First-principles data

Pd2Pt8Rh in No. 12 by r²SCAN+D3(BJ)-ATM -> average DOS within approximately ±0.4 eV of the Fermi level 1.497 states/eV per atom
RbCdInCl6 in P312, neutral Cl vacancy, 27-atom cell, from the pure elements by HSE06 -> E_f 2.91 eV
Ti6FeIn2 in P-62m, Zr substituting for Ti (13-fold site), 1 in 18 by HSE06 -> average DOS within approximately ±0.4 eV of the Fermi level 0.724 states/eV per atom
Au2PdZn2 in No. 166, (0001) face, 9.5 Å thick film by HSE06 -> calculated E_gap 0.00 eV
CsKNaI3 in C2/m by SOGGA -> calculated E_gap 3.47 eV
CoMgRuV in No. 216, neutral Co monovacancy, 32-atom host supercell by PBEsol+DMFT -> long-time d-shell moment in the paramagnet (maximum over sites) 0.196 μB, maximum short-time (τ = 0) d-shell moment 1.892 μB
BaGe2Mn2 in No. 139, (101) face, 7.7 Å thick film by HISS (remark: doubtful) -> E_vac − E_F 3.60 eV
CoGeZr in No. 129, (100) face, 3.8 Å thick film by MS0 (remark: doubtful: it includes the strain energy of another functional's geometry) -> surface energy 2.24 J/m²
Cu2H3KO10Se2 in No. 12, neutral H monovacancy (2-fold site), 36-atom host supercell by r2SCAN -> average outward displacement of the defect's nearest neighbors 0.221 Å, largest host-atom relaxation distance 0.238 Å
FeMnNi3Pd3 in No. 99, substitutional Zn impurity at the Mn site, site fraction 1/4 by PBEsol -> substitution energy E_sub -0.53 eV
Co8Mn in No. 139 by PET-OMat-S (machine-learned potential) (remark: without LO-TO splitting) -> highest-frequency Γ mode without LO–TO splitting 250 cm-1
GeInTe3 in No. 162, 2D sheet, 4 monolayers by SG4 -> EA 4.55 eV
ordered AgBr0.5Cl1.5 in No. 6 by HSE06+D3(BJ) -> average DOS within approximately ±0.2 eV of the Fermi level 0.655 states/eV per atom
wurtz-stannite Cu2MgS4Si, substitutional Ge impurity at the Si site, site fraction 1/4 by HSE06 (remark: doubtful: it includes the strain energy of another functional's geometry) -> substitution energy E_sub 1.00 eV
Cu4ZnSn in F-43m, Ga substituting for Sn, 1 in 4 by PBEsol -> average DOS within approximately ±0.4 eV of the Fermi level 0.323 states/eV per atom
Nb3Ru in No. 63, (110) face, 10.4 Å thick film by optB86b-vdW -> average DOS within approximately ±0.2 eV of the Fermi level 0.930 states/eV per atom